DFT results

At the r2SCAN ΔSCF on r2SCAN+rVV10 geometries level, a surface Ni atom (bonded to 9 Ni, and to Ti of the adsorbate; level with the adsorbate-free surface's top heavy atom; one of 2 alike) beside the adsorbed product of the step Ti(NMe2)4 → Ti(NMe2)3* + NMe2* on bare Ni(111) surface (at a coverage of 1.20/nm²) (remark: its lab check passed, but had no case like this; its calibration, in a metal, may not carry over; the product may have lower forms; about the mean of a spin-split line) shows a Ni 2p3/2 binding energy (referenced to the Fermi level, calibrated to one measured line) of 851.89 eV.
According to PBEsol ΔSCF on r2SCAN+rVV10 geometries, a surface Ni atom (bonded to 5 Si, and to Zn of the adsorbate; 0.1 Å below the adsorbate-free surface's top heavy atom) beside intact adsorbed ZnEt2 on clean NiSi(010) surface (indexed in Pnma with b as the shortest axis) (at a coverage of 0.44/nm²) (remark: its lab check passed, but had no case like this; the thin slab distorts; the surface is metastable, as it has a lower form; its calibration, in a metal, may not carry over; at best metastable, as a reacted form is lower) has a Ni 2p3/2 binding energy (referenced to the Fermi level, calibrated to one measured line) of 852.96 eV.